Computed values

HSE06 gives Mn on Ga's site next to Zn on Ga's site in wurtzite GaN (P63mc) (charge -1, spin 2, about Cs symmetry, nucleus: Ga with 4 N at 1.92 to 1.96 Å, 3.16 Å from the atom with the most spin, mean of 2 alike) a quadrupole coupling eQVzz/h of ⁶⁹Ga of -10.7 MHz, a field-gradient asymmetry η of 0.15, a net spin on the atom (in its Voronoi cell) of 0.007 electrons, a net s spin on the atom (in its PAW sphere) of 0.002 electrons, a net p spin on the atom (in its PAW sphere) of 0.003 electrons and a net d spin on the atom (in its PAW sphere) of 0.002 electrons.
harmonic transition-state theory on r²SCAN+rVV10//rev-vdW-DF2 gives the Ti(CH3)Cl3* + H* → TiCl3* + CH4* step on C54-structured TiSi2(131) with Si/Ti termination, Miller indices referred to axes a < b < c (remark: the same calculation in rev-vdW-DF2 missed its lab check on barriers) a log10 of the forward rate constant in s⁻¹ (200 °C, per site at unit coverages) of 5.0, a log10 of the forward rate constant in s⁻¹ (300 °C, per site at unit coverages) of 6.5, a log10 of the forward rate constant in s⁻¹ (400 °C, per site at unit coverages) of 7.5 and a log10 of the backward rate constant in s⁻¹ (300 °C, per site at unit coverages) of -6.5.
PBEsol on HSE06 geometries gives F on O's site next to Mg on Al's site in alpha-Al2O3 (R-3c) (charge -1, spin 1/2, about C1 symmetry, nucleus: Mg with 1 F at 1.94 Å and 5 O at 1.95 to 2.16 Å, part of the defect, 3.49 Å from the atom with the most spin) (remark: this charge is never the stable one) a quadrupole coupling eQVzz/h of ²⁵Mg of 7.43 MHz and a net spin on the atom (in its Voronoi cell) of 0.047 electrons.
PBEsol on r²SCAN geometries gives one impact of a neutral 75 eV Ar atom on pristine W(110) (incident along the normal, aimed at a point 0.1 Å from the highest W atom, on a line that passes 0.10 Å from W at the top and 1.48 Å from W 2.1 Å below the top, slab at 0 K, at the moment of the greatest force on the projectile) (remark: not checked against measurements; one trajectory, not a mean) a potential energy (relative to the slab at rest and the projectile far away) of 61.63 eV.
PBEsol gives layered hexagonal phase of GaN with a gadolinium cation fraction of 33.3%, constrained to stay flat (clamped to the wurtzite phase's (0001) plane at +1% biaxial strain, one quasi-random Ga32Gd16N48 cell) (remark: not checked against measurements) an energy relative to the wurtzite film of 294.6 meV per formula unit.
r²SCAN molecular dynamics predicts that the recoil ejection of ZrBr2 from the surface of originally bare monoclinic ZrO2(-111) on which O has been replaced by 2 Br at 5.3 per nm² (kick along the outward normal to the group ZrBr2 as a whole, which has 2 Zr-O and 2 Zr-Br bonds to the surface and whose Zr lies 1.93 Å below the highest atom, 1.33 nm² cell at 0 K, one trajectory after a recoil of 12.04 eV, the departing fragment being the kicked atoms with any ligands that hung on them, less any that have broken away) (remark: may be off, as the trajectory didn't conserve energy well) has a force pulling the departing fragment back (at 16.96 fs) of 3.58 eV/Å, a force pulling the departing fragment back (at 34.95 fs) of 3.94 eV/Å, a force pulling the departing fragment back (at 55.49 fs) of 2.55 eV/Å, a force pulling the departing fragment back (at 79.11 fs) of 3.47 eV/Å, a force pulling the departing fragment back (at 103.11 fs) of 5.00 eV/Å and a force pulling the departing fragment back (at 132.22 fs) of 3.48 eV/Å.
RPBE//r²SCAN+rVV10 gives the reaction Al(CH3CN)* + CH3CN(g) → Al(CH3CN)2* at a top Al atom (originally bonded to 6 F) on 6-coordinate surface site on α-AlF3(01-12) (1.92 nm² cell) (remark: not checked against measurements; a state may be metastable) a reaction energy of the ligand's uptake of 0.33 eV.
RPBE ΔSCF on r²SCAN+rVV10 geometries gives an O atom (bonded to C) of intact adsorbed Co(CO)3(NO) on bare Ru(0001) (coverage 0.99 per nm²) (remark: not checked against measurements; partly dissociated, with a bond stretched by over 18%; a charge-transfer final state, so the main line may lie higher) a core-level O 1s binding-energy shift (relative to O bonded to C in gaseous Co(CO)3(NO), after adding the adsorbate-free surface's work function) of -2.63 eV.
r²SCAN+rVV10//rev-vdW-DF2 gives Ru(CH3)F4* + H* → RuF4* + CH4* on RuAl(110) (Al/Ru termination) (remark: the same calculation in rev-vdW-DF2 missed its lab check; the barrier may be far too high, as the top wasn't joined to the reactant; no saddle, as the path falls straight to the products; the slab's lower magnetic state isn't used) an energy of the proposed path's top above the separately adsorbed reactants of 1.38 eV.
RPBE//PBE0-D3(BJ) gives the gas-phase reaction CH2CCHNH2 → CHCCHNH + H2 (remark: the same calculation in ωB97M-V missed its lab check on main-group barriers) an activation enthalpy at 298 K (one step) of 269.5 kJ/mol.
harmonic transition-state theory on rev-vdW-DF2 gives the reaction Ni(dmap)2* → Ni(CH3N(CH3)CH2C(CH3)O)(dmap)* + H* on Ni(111) (dmap: 1-dimethylamino-2-propoxide) (remark: this method missed its lab check on barriers) a log10 of the forward rate constant in s⁻¹ (200 °C) of 7.4, a log10 of the forward rate constant in s⁻¹ (300 °C) of 8.6, a log10 of the forward rate constant in s⁻¹ (400 °C) of 9.5, a log10 of the backward rate constant in s⁻¹ (300 °C, per site at unit coverages) of 4.6 and a log10 of the reaction probability per collision from the gas (300 °C) of 0.0.
r²SCAN-D4//ωB97X-D3(BJ) predicts that the initial complex of ZrH3Cl with BH3 on the gas-phase ligand-exchange pathway to ZrH4 + BH2Cl (singlet) (remark: not checked against measurements) has an enthalpy at 298 K relative to the separated reactants of -259.0 kJ/mol.